Computed values

| compound | case | functional | remark | O 1s XPS binding energy referred to the vacuum level of the surface before adsorption and calibrated to a single measured peak [eV] | O 1s CLS relative to the substrate component [eV] |
|---|---|---|---|---|---|
| α-cristobalite SiO2(101) surface with 4.9 single silanol groups per nm² | surface O atom (bonded to Si, and to Mg of the adsorbate; 0.3 Å below the adsorbate-free surface's top heavy atom) beside the adsorbed product of the step O-Mg(C5H5)* + NH3 → O-Mg(NH2)* + CpH (earlier: MgCp2 binds at O-H and loses Cp as CpH), coverage 0.61 per nm² | HSE06 ΔSCF on r²SCAN+rVV10 geometries | its lab check passed, but had no case like this; the product may have lower forms | 536.31 | -1.64 |